crystal  symmetry  system  functional  remark  result
ordered Hf0.5Zr0.5O2  Pc  La replacing Zr adjacent to La replacing Zr, polar orthorhombic phase, Hf and Zr in alternate (001) planes, charge -1, spin 1/2, about C1 symmetry, nucleus: O with 1 O at 2.06 Å, 2 Hf at 2.17 to 2.36 Å and 2 Zr at 2.23 to 2.27 Å, 2.06 Å from the atom with the most spin  r2SCAN on HSE06 geometries  this charge is never the stable one  e²qQ/h for ¹⁷O -5.87 MHz; spin density integrated over the atom's Voronoi cell 0.385 electrons
rocksalt magnesium oxide  -  Ga replacing Mg adjacent to a missing Mg atom, charge +2, spin 3/2, about C2v symmetry, nucleus: O with 6 Mg at 2.08 to 2.14 Å, 2.95 Å from the atom with the most spin, mean of 4 alike  r2SCAN on HSE06 geometries  -  e²qQ/h for ¹⁷O -0.56 MHz; spin density integrated over the atom's Voronoi cell 0.031 electrons
monoclinic zirconia  -  F replacing O adjacent to Sc replacing Zr, charge +1, spin 1/2, on the O site with 3 Zr at a mean 2.09 Å, about C1 symmetry, nucleus: O with 3 Zr at 2.06 to 2.15 Å, 2.72 Å from the atom with the most spin  r2SCAN on HSE06 geometries  -  e²qQ/h for ¹⁷O 1.00 MHz; spin density integrated over the atom's Voronoi cell 0.063 electrons
alpha-Al2O3  R-3c  Au on Al's site, charge +1, spin 1/2, about C1 symmetry, nucleus: O with 3 Al at 1.84 to 2.00 Å and 1 Au at 2.16 Å, 2.16 Å from the atom with the most spin  PBEsol on HSE06 geometries  the sign means little, as η is near 1  e²qQ/h for ¹⁷O 2.83 MHz